gaseous SbH2(SH)⁺, doublet, cation of: dihydrido(sulfanyl)antimony
functional: ωB97X-D3(BJ)
Hirshfeld charge on the Sb atom: 0.65 e
Hirshfeld charge on each lone H on the central Sb: 0.05 e
Hirshfeld charge on the sulfanyl ligand: 0.25 e
Hirshfeld spin population on the Sb atom: 0.54
Hirshfeld spin population on each lone H on the central Sb: 0.06
Hirshfeld spin population on the sulfanyl ligand: 0.32

gaseous SbH2, name: antimony dihydride
functional: ωB97X-D3(BJ)
Hirshfeld charge on the Sb atom: 0.12 e
Hirshfeld charge on each H atom: -0.06 e
Hirshfeld spin population on the Sb atom: 0.96
Hirshfeld spin population on each H atom: 0.02

gaseous Sb(SiMe3)2⁺, singlet, cation of: bis(trimethylsilyl)antimony
functional: ωB97X-D3(BJ)
remark: a ground state's spin is unsure
Hirshfeld charge on the Sb atom: 0.30 e
least positive Hirshfeld charge on one trimethylsilyl ligand: 0.26 e
most positive Hirshfeld charge on one trimethylsilyl ligand: 0.44 e